- SnPb2Se3 in P-3m1, neutral tin antisite on the selenium site (next to 3 Pb and 3 Sn), cell size N_atoms = 24: LDA computed energy gap between occupied and unoccupied states 0.000 eV
- tetragonal InTlSe2 (101), slab thickness = 5.2 Å: LDA electron affinity 3.37 eV
- NbTiSi2 (100) in Immm, slab thickness = 3.6 Å: GGA-PBE D(E) averaged from about 0.2 eV below to about 0.2 eV above EF 1.151 states/eV per atom
- Ge3SSeTe (010) in Cm, slab thickness = 8.0 Å: LAK (remark: doubtful: it includes the strain energy of another functional's geometry) surface energy σ 0.13 J m⁻²
- Mg3SSeTe (11-20) in P3m1, slab thickness = 4.3 Å: PBE0@PBE VBM depth below vacuum 7.09 eV
- ZrHf4CN4 in Cm, neutral nitrogen-site vacancy (site 1 of 4), cell size N_atoms = 30: GGA-PBEsol average outward movement of the atoms coordinating the defect site 0.061 angstrom, largest atomic shift in the host crystal 0.080 angstrom
- Fe7Nb3Ta3 in R3m: GGA-PBEsol crystal density 11.47 g/cm3, average nearest-neighbor distance 2.537 angstrom, unit cell dimension a 4.801 angstrom, c-axis length 26.39 angstrom, mean bond length at the Ta site for 14-fold coordination 2.844 angstrom, mean bond length at the Nb site for 14-fold coordination 2.845 angstrom
- ordered HgSe0.25Te0.75 in Pmm2: PET-OMat-S (machine-learned potential) atomic volume 35.3 Å³/atom
- NiCo (10-10) in R-3m, slab thickness = 4.9 Å: AM05 (remark: doubtful: it includes the strain energy of another functional's geometry) surface energy σ 3.24 J m⁻²
- NbTiO4 in I-4m2: WC D(E) averaged from about 0.2 eV below to about 0.2 eV above EF 0.600 states/eV per atom, near-EF spin polarization 67.44 %, highest spin magnetic moment among all atomic sites 0.423 μ_B
- Ga2YN3 in P3m1, neutral gallium-site vacancy (site 1 of 2), 24-site supercell, all Δμ = 0 relative to the elemental phases: GGA-PBEsol (remark: doubtful: it includes the strain energy of another functional's geometry) formation energy 7.00 eV
- GaAl2P2As in P3m1: PW91 (remark: doubtful: it includes the strain energy of another functional's geometry) ΔHf -0.55 eV/atom
- PbZnMnTi (110) in Pmm2, slab thickness = 7.1 Å: GGA-PBEsol (remark: doubtful) average nearest-neighbor distance 2.681 angstrom, slab thickness d between the centres of the outermost atoms 5.595 angstrom, minimum distance between any two atoms 2.571 angstrom
- rutile SnO2 in P42/mnm, (100) surface, 7.2 Å film: GGA-PBEsol electron affinity 6.36 eV; vs experiment: SnO2 (P42/mnm): electron affinity 4.5 eV
- ordered Cd0.5Zn0.5S (11-20) in P3m1, slab thickness = 5.9 Å: PET-OMat-S+D3(BJ) (machine-learned potential) surface energy σ 0.54 J m⁻²
- ordered PbS0.5Te0.5 (11-20) in R-3m, slab thickness = 4.4 Å: HSEsol computed E_gap 2.08 eV
- MoSSe in P3m1, neutral sulfur-site vacancy (site 2 of 4), 36-site supercell, all Δμ = 0 relative to the elemental phases: MACE-MPA-0+D3(BJ) (machine-learned potential) formation energy 3.11 eV
- ordered GaTe0.25Se0.25S0.5 in Pm: GGA-PBEsol unit cell dimension a 5.797 angstrom, lattice parameter b 3.814 angstrom, crystal density 4.468 g/cm3, mean bond length at the Ga site for 4-fold coordination 2.443 angstrom
- D022 TaAl3 in I4/mmm, (100) surface, 11.5 Å film: PET-MAD-S 1.6 (machine-learned potential) surface energy σ 2.20 J m⁻²
- CoTiSi in P31m, neutral cobalt-site vacancy, 27-site supercell, all Δμ = 0 relative to the elemental phases: WC (remark: doubtful: it includes the strain energy of another functional's geometry) formation energy 2.68 eV
- ordered HfTa1.5Nb0.5C3 in Pm: GGA-PBEsol D(E) averaged from about 0.4 eV below to about 0.4 eV above EF 0.284 states/eV per atom
- Sc2PBr3 in P4/mmm, neutral hydrogen interstitial, 24-site supercell, all Δμ = 0 relative to the elemental phases: MACE-MPA-0 (machine-learned potential) formation energy -0.69 eV
- NiIrTi2Ge2 in Pmn21: r²SCAN atomic volume 14.6 Å³/atom
- NiK2F4 in Fmmm: LDA highest spin magnetic moment among all atomic sites 1.510 μ_B; vs experiment: NiK2F4 (NiK2F4 type, I4/mmm): ordered moment 2 μB (for Ni)